DFT results

Formula & Space group & Functional & Bulk modulus K [GPa] \\
\hline
triclinic C$_{10}$H$_9$N$_3$OS & P$\bar{1}$ & r²SCAN+rVV10 & 12 \\
triclinic ZnCoGe$_2$O$_6$ & P$\bar{1}$ & r²SCAN+U & 109 \\
orthorhombic FeUO$_4$ & Pca2$_1$ & r²SCAN+U & 129 \\
TaV2Al & P4/mmm & r2SCAN meta-GGA & 146 \\
tetragonal HfPtGa$_5$ & P4/mmm & r2SCAN meta-GGA & 116 \\
monoclinic CaLaPdSi$_2$ & C2/m & r2SCAN meta-GGA & 75 \\
monoclinic P$_2$Se & Cm & r²SCAN+rVV10 & 21 \\
monoclinic Ti$_4$Mo$_3$ & C2/m & r2SCAN meta-GGA & 167 \\
SrCaAgZn & Amm2 & r2SCAN meta-GGA & 31 \\
cubic YRuGa$_3$ & Pm$\bar{3}$m & r2SCAN meta-GGA & 121 \\
NiInNbS3 & Cmcm & r2SCAN meta-GGA & 47 \\
tetragonal Sr$_2$MgCu$_4$Ge$_3$ & P$\bar{4}$m2 & r2SCAN meta-GGA & 73 \\